First-principles data

ωB97X-D3(BJ) run on gaseous Ir(OH)⁻, quartet, anion of: hydroxoiridium (remark: a ground state's spin is unsure) finished: ω_1 (harmonic, 3 modes in ascending order) = 474 1/cm, ω_2 (harmonic, 3 modes in ascending order) = 696 1/cm, ω_3 (harmonic, 3 modes in ascending order) = 3811 1/cm